DFT results

| Crystal | System | Theory | Remark | Lowest principal static permittivity | Middle principal static permittivity | Highest principal static permittivity |
|---|---|---|---|---|---|---|
| rutile-structured TiO2 with Ti-site co-substitution of 1 In and 1 P per 16-f.u. supercell | lowest-energy config. found, zero-stress cell, s.g. Cm, ideal-rutile axes a ≤ b, monodomain, const. strain, 0 K | r2SCAN+rVV10 with PBEsol's Born charges and ε∞ | this method missed its lab check; the cell is polar, so this may be a frozen ferroelectric's response; undoped rutile TiO2 comes out much too soft | 113 | 143 | 367 |
| TiO2/HfO2 superlattice (anatase structure, (001) orientation) | 5 and 1 cation planes in turn, stress-free, space group C2221, the ideal anatase cell's axes a ≤ b, single domain at 0 K and fixed strain | DFT (LDA) | the same calculation in r2SCAN+rVV10 missed its lab check; functionals disagree on whether it's polar | 21.6 | 85.0 | 86.0 |